We ran EV93 on a 2D form of Sr₂ZnO₂I₂ [I4/mmm] (1-layer slab) and found that its electron affinity (EA) is 2.92 eV.

We ran DFT-PBEsol on a slab cut parallel to the (110) plane of Rb₂TeO₂F₄ (thickness ≈ 10 Å, indexed as {10-10} in the underlying hexagonal cell, K substituted for the outermost Rb) and found that its electron affinity (EA) is 3.03 eV.

We ran DFT-r2SCAN on the (311) surface of CaF2 [Fm-3m] (11.5 Å film) and found that its electron affinity (EA) is 1.08 eV.

We ran rSCAN on a 2D form of Y₂CI₂ [R-3m] (1-layer slab) and found that its electron affinity (EA) is 4.57 eV.

When the (001) surface of GeSiO4 [P21/c] (4.7 Å film) is calculated with DFT-PBEsol, the electron affinity (EA) is 4.20 eV.

We ran HISS on Ba₃MoO₆ (0 1 0) [C2/m] (film thickness 6.0 Å) and found that its electron affinity (EA) is 1.46 eV.

When Sn₃SeTe₂ (11-20) [P-3m1] (film thickness 8.7 Å) is calculated with N12-SX, the electron affinity (EA) is 3.51 eV.

We ran DFT-PBEsol on CaAlSiH (11-20) [P3m1] (film thickness 8.2 Å) and found that its electron affinity (EA) is 3.79 eV.

When the (11-20) surface of K2Na2HgAs2 [R-3m] (13.3 Å film) is calculated with DFT-PBEsol, the electron affinity (EA) is 2.74 eV.

We ran DFT-PBEsol on the (11-20) surface of TlGeSbBr6 [P312] (10.7 Å film) and found that its electron affinity (EA) is 4.15 eV.

We ran DFT-PBEsol on CdIn₄Sb₄S (11-20) [R3m] (film thickness 4.5 Å) and found that its electron affinity (EA) is 3.72 eV.

We ran DFT-r2SCAN on a (1 0 0) slab of sodium zinc arsenate (NaZnAsO₄) [I-4] (film thickness 5.1 Å) and found that its electron affinity (EA) is 2.54 eV.

We ran r²SCAN+D4 on an O_F center in a sheet of copper(III) fluoride (CuF₃) (sublattice concentration 1/24) (remark: doubtful) and found that its electron affinity (EA) is 8.41 eV.

We ran DFT-HSE06 on Be₂Zn₃SSe₄ (1 0 0) [I-4m2] (film thickness 7.6 Å) and found that its electron affinity (EA) is 3.02 eV.

We ran DFT-HSE06 on the (001) surface of CsPO2H2 [Pnma] (11.9 Å film) and found that its electron affinity (EA) is 0.51 eV.

When the (11-20) surface of Hg3S2Se [P3m1] (4.2 Å film) is calculated with rMS-RPBEl, the electron affinity (EA) is 4.01 eV.